HSE06 gives a B dopant on an Al site adjacent to a Ca dopant on an Al site in wurtzite aluminum nitride (lowest-energy structure taken separately for each charge) (remark: it may have changed its form; not checked against measurements) a defect level E(0/-1) − E_v, (001) biaxial strain of -2% of 1.589 eV.
r²SCAN+rVV10 predicts that Zn at the coherent Cu(111)–2 ML h-BN interface (one impurity atom per 0.66 nm², near-coincidence match of 1:1 surface cells, in-plane rotation 0°, misfit accommodated by straining BN 0.7% and 0.7%) (remark: the same calculation in r2SCAN missed its lab check; an idealized interface, with no sites tried inside the BN; includes a transfer of charge that parted faces wouldn't have) has a solute-induced change in the work of separation per solute atom in the Rice-Wang model, solute on the BN side after fracture (negative = embrittling) of 2.02 eV and a W_sep(segregated) − W_sep(clean) per unit area, solute on the BN fracture surface of 0.49 J/m^2.
r²SCAN on PBEsol geometries gives a random distribution of Ru on the Rh sublattice of metallic rhodium (space group Fm-3m, cubic) (defect-to-lattice-site ratio 5.8:100) an estimated relative weight of Rh states in the Fermi-level PDOS of 94 % and an estimated relative weight of Ru states in the Fermi-level PDOS of 6 %.
HSE06//r²SCAN+rVV10 predicts that the reaction 1/2 O2(g) → O(surface) on initially bare Si0.5Ge0.5(100), with buckled dimers (p(2×2)), after adsorbing 6.5 O per nm² (1.23 nm² cell) (remark: r2SCAN+rVV10 missed its lab check on metals; a rebuilt layer, which a real surface needn't reach; one random arrangement of the alloy) has a mean reaction energy between zero coverage and this coverage of -4.01 eV and a coverage-averaged reaction energy, 3.3 nm⁻² → this coverage of -4.20 eV.
PBEsol ΔSCF on r²SCAN+rVV10 geometries gives a surface O atom (bonded to Hf, and to Ta of the adsorbate; accepting an H bond from O; 0.3 Å below the adsorbate-free surface's top heavy atom) beside the adsorbed product of the step O-H* + Ta(NMe2)5 → O-Ta(NMe2)4* + HNMe2 on hydroxylated monoclinic (-111) HfO2 with surface densities of 2.3 × 10¹⁴ cm⁻² terminal OH, 2.3 × 10¹⁴ cm⁻² bridging OH and 2.3 × 10¹⁴ cm⁻² H2O (θ = 0.76 nm⁻²) (remark: its lab check passed, but had no case like this; the product may have lower forms) an O 1s BE (vs. E_vac of the adsorbate-free surface, one-point calibration to experiment) of 534.92 eV and an O 1s relative binding energy (substrate line set to zero) of 0.04 eV.
DD-PBE0 on HSE06 geometries predicts that an Ag dopant on a Si site in 3C-silicon carbide (space group F-43m, cubic) (3C polytype, -1 charge state, S = 1, approximately C_3v symmetry) has a total silver spin population of 0.34 electrons, a total carbon spin population of 1.50 electrons and a total silicon spin population of 0.16 electrons.
r²SCAN+rVV10 predicts that polar orthorhombic (Pca21) Hf0.5Zr0.5O2 ((101) film at 0% biaxial strain, one quasi-random Hf16Zr16O64 cell) has a mean in-plane stress (tensile positive) of -0.1 GPa.
harmonic transition-state theory on optB88-vdW//rev-vdW-DF2 gives the reaction COOH* → CO2* + H* on Si/Ti-terminated C54-TiSi2(131) (axes a < b < c) (remark: the same calculation in rev-vdW-DF2 missed its lab check on barriers) a log10 k_fwd (s⁻¹) at 200 °C of 9.8, a log10 k_fwd (s⁻¹) at 300 °C of 10.3, a log10 k_fwd (s⁻¹) at 400 °C of 10.7 and a common logarithm of the rate constant of the back reaction in s⁻¹ per site, at 300 °C and unit coverages of 4.0.
ωB97M-V//r²SCAN+rVV10 predicts that the reaction Ga(C2H5)3(g) → Ga(C2H5)2* + C2H5* (dissociative adsorption; Ga(C2H5)2 goes to the Sb atom and C2H5 to the Al atom) at two bonded surface atoms (bare Al and bare Sb) on clean AlSb(110) (1.61 nm² cell) (remark: not checked against measurements) has a reactant adsorption energy (negative if bound) of -1.32 eV and an E(product) − E(separated reactants) of -1.82 eV.
r²SCAN ΔSCF on r²SCAN+rVV10 geometries gives a C atom (bonded to H and 2 C; one of 3 alike) of intact adsorbed pyridine on dried amorphous SiO2, with strained, exposed Si and 1.4 free OH per nm² (coverage 0.69 per nm²) (remark: not checked against measurements; one small patch, and a learned potential made the glass; the surface is metastable, as it has a lower form) an initial-state part of the C 1s shift (relative to C bonded to H and 2 C in gaseous pyridine, a mean over 3 such atoms) of 1.91 eV.
r²SCAN-D4//ωB97X-D3(BJ) predicts that the gas-phase dissociative ionization e⁻ + BMe2(Me-amd) → BMe2 + Me-amd⁺ (rearranged) + 2 e⁻ (Me-amd: N,N'-dimethylacetamidinato) (remark: not checked against measurements) has a thermochemical threshold E_th(0 K) of 13.02 eV.
LAK on r²SCAN geometries predicts that an O atom (bonded to 2 In and 1 Ga; 3.12 Å from the defect) at an O vacancy holding one H (charge -1; as H on metal; the missing O was bonded to 2 In and 1 Ga; nearest metals Zn at 1.6 Å, Ga at 1.7 Å, In at 2.3 Å, In at 2.5 Å and In at 3.7 Å) in amorphous 1:2:1 indium-gallium-zinc oxide (remark: such values missed their lab check; a learned potential made the glass; metals trap two of the electrons, and in HSE06 such forms are almost never as stable as charge +1) has a C_Q(¹⁷O) of 4.83 MHz.